DFT results

compound	space group	system	functional	defect formation energy [eV]
LaNi8P2	C2/m, monoclinic	point defect V_Ni⁰ (next to 9 Ni and 2 P), 33-atom cell, chemical potentials of the pure elements	PBEsol	1.4
Sr4Zn3Si	Pmm2, orthorhombic	point defect H_i⁰, 32-atom cell, chemical potentials of the pure elements	PBEsol	-0.6